Computed values

Within DFT (PBEsol), the band of the antisymmetric Al-N stretch of N bonded to three Al and Hf (the 3rd highest in wavenumber of 3 such; one mode per cell) at the reacting site after the step Hf(NMe2)4 → Hf(NMe2)3* + NMe2* on clean AlN(10-10) slab (0.9 nm² cell) (remark: not checked against measurements; the product may have lower forms; rough, from few k-points) is found to have a per-cell infrared absorption intensity summed over x and y in the surface plane of 860 km/mol. The band of the symmetric La-O stretch of OH bonded to Hf and two La (mixed with the antisymmetric La-O stretch of O bonded to Hf and three La; skeletal bend at Hf bonded to two Cl and four O; one mode per cell) at the reacting site after the step O-HfCl3* + H2O → O-HfCl2(OH)* + HCl (earlier: HfCl4 binds at O-H and loses Cl as HCl) on hydroxylated hexagonal La2O3(0001), with 10.0 OH per nm² (1.2 nm² cell) was studied in rev-vdW-DF2 (remark: not checked against measurements; one of several forms of this termination; the product may have lower forms; less sure, as it couples to atoms that were held), where its IR intensity per cell with the field normal to the surface equals 13 km/mol. The band of the Ir-F stretch of F bonded to Ir and Mo (2 modes per cell) at the reacting site after the step MoF6 → MoF5* + F* on clean (111) surface of iridium (1.0 nm² cell) was studied in r2SCAN+rVV10 (remark: not checked against measurements; the product may have lower forms), where its IR intensity per cell with the field normal to the surface equals 8.5 km/mol. Within DFT (PBEsol), the band of the antisymmetric Si-Cl stretch of Cl bonded to Si (one mode per cell) at the reacting site after the step O-H* + Si(nPr)Cl3 → O-Si(nPr)Cl2* + HCl on amorphous SiO2 with 4.1 OH per nm² (1.5 nm² cell) (remark: not checked against measurements; one small patch, and a learned potential made the glass; the product may have lower forms) is found to have an IR intensity per cell with the field normal to the surface of 42 km/mol. The band of the scissor of SiH2 bonded to N and O (one mode per cell) at the reacting site before the step O-SiH2(NHtBu)* + H2O → O-SiH2(OH)* + tBuNH2 (earlier: SiH2(NHtBu)2 binds at O-H and loses NHtBu as tBuNH2) on amorphous InGaZnO4 with 6.9 OH/nm² (1.2 nm² cell) was studied in DFT (PBEsol) (remark: not checked against measurements; one small patch, and a learned potential made the glass; rough, from few k-points), where its per-cell infrared absorption intensity summed over x and y in the surface plane equals 98 km/mol. Within DFT (PBEsol), the band of the rock of CH3 bonded to O (mixed with the O-C stretch of CH3 bonded to O; 2 modes per cell) at the reacting site after the step Si-H* + Hf(MeCp)2Me(OMe) → Si-Hf(MeCp)2(OMe)* + CH4 on 2×1-reconstructed (100) face of silicon with one hydrogen atom chemisorbed on every dimer atom (1.2 nm² cell) (remark: not checked against measurements; the product may have lower forms) is found to have an IR intensity per cell with the field normal to the surface of 8.9 km/mol. Within rev-vdW-DF2, the band of the umbrella of CH3 bonded to N (mixed with the antisymmetric deformation of CH3 bonded to Si; 2 modes per cell) at the reacting site after the step SiMe3(NMe2) → SiMe3* + NMe2* on bare InP(110) (1.5 nm² cell) (remark: not checked against measurements; the product may have lower forms) is found to have an IR intensity per cell with the field normal to the surface of 4.8 km/mol. Within r2SCAN+rVV10, the band of the bend of OH bonded to two Hf and Mo (mixed with the bend of OH bonded to two Hf; the higher in wavenumber of 2 such; one mode per cell) at the reacting site after the step O-H* + MoO2Cl2 → O-MoO2Cl* + HCl on hydroxylated monoclinic HfO2(001), with 7.6 bridging OH per nm² (1.1 nm² cell) (remark: not checked against measurements; the product may have lower forms) is found to have an IR intensity per cell with the field normal to the surface of 41 km/mol. The band of the antisymmetric Pt-C stretch of CH3 bonded to Pt (2 modes per cell) at the reacting site after the step Pt(MeCp)Me3 → C9H15Pt* + H* (Pt(MeCp)Me3 dissociates at a C-H bond of the ring's methyl) on clean (0001) surface of ruthenium (1.0 nm² cell) was studied in DFT (PBEsol) (remark: not checked against measurements; the product may have lower forms), where its IR intensity per cell with the field normal to the surface equals 15 km/mol. Within DFT (PBEsol), the band of the Al-C stretch of C bonded to Al and O (one mode per cell) at the reacting site after the step Mo(CO)6 → Mo(CO)5* + CO* on bare Al(111) (1.1 nm² cell) (remark: not checked against measurements; the product may have lower forms) is found to have an IR intensity per cell with the field normal to the surface of 0.1 km/mol. Within r2SCAN+rVV10, the band of the antisymmetric Al-C stretch of CH3 bonded to Al (the lower in wavenumber of 2 such; 2 modes per cell) at the reacting site after the step O-SiMe3* + Al2Me6 → O-Al2Me5* + SiMe4 (earlier: SiMe3(NMe2) binds at O-H and loses NMe2 as HNMe2) on surface-hydroxylated α-Al2O3(0001) with bridge-bonded OH at an areal density of 15.3 nm⁻² (1.4 nm² cell) (remark: not checked against measurements; the product may have lower forms; less sure, as it couples to atoms that were held) is found to have an IR intensity per cell with the field normal to the surface of 37 km/mol. Within DFT (PBEsol), the band of the Si-N stretch of NH2 bonded to Si (mixed with the motion of the slab's own bonds; 6 modes per cell) at the reacting site before the step N-H* + HfCl4 → N-HfCl3* + HCl on β-Si3N4(10-10) surface terminated with 4.5 NH2 and 4.5 NH per nm² (1.3 nm² cell) (remark: not checked against measurements; rough, from few k-points) is found to have a per-cell infrared absorption intensity summed over x and y in the surface plane of 67 km/mol. The band of the wag of CH2 bonded to C and Rh (mixed with the rock of CH3 bonded to C; one mode per cell) at the reacting site after the step ZnEt2 → ZnEt* + Et* on bare Rh(111) (1.0 nm² cell) was studied in rev-vdW-DF2 (remark: not checked against measurements; the product may have lower forms), where its IR intensity per cell with the field normal to the surface equals 1.1 km/mol. Within DFT (PBEsol), the band of the C-H stretch of CH3 bonded to In and Mo (the higher in wavenumber of 2 such; one mode per cell) at the reacting site after the step InMe3 → InMe2* + Me* on clean (110) surface of molybdenum (1.1 nm² cell) (remark: not checked against measurements; the product may have lower forms) is found to have an IR intensity per cell with the field normal to the surface of 1.7 km/mol. Within r2SCAN+rVV10, the band of the bend of GeH bonded to three Ge (2 modes per cell) at the reacting site after the step Ge-H* + HfCl4 → Ge-HfCl3* + HCl on 2×1-reconstructed (100) face of germanium with one hydrogen atom chemisorbed on every dimer atom (1.3 nm² cell) (remark: not checked against measurements; the product may have lower forms) is found to have an IR intensity per cell with the field normal to the surface of 0.8 km/mol. Within DFT (PBEsol), the band of the rock of SH2 bonded to Zn (mixed with the wag of SH2 bonded to Zn; 2 modes per cell) at the reacting site after the step S-H* + SiMe3(NMe2) → S-SiMe3* + HNMe2 on cubic (zinc-blende) ZnS(110) with H2S adsorbed two-thirds molecularly and one-third dissociatively as SH and H, at one molecule per surface Zn site (1.2 nm² cell) (remark: not checked against measurements; the product may have lower forms) is found to have an IR intensity per cell with the field normal to the surface of 0.5 km/mol.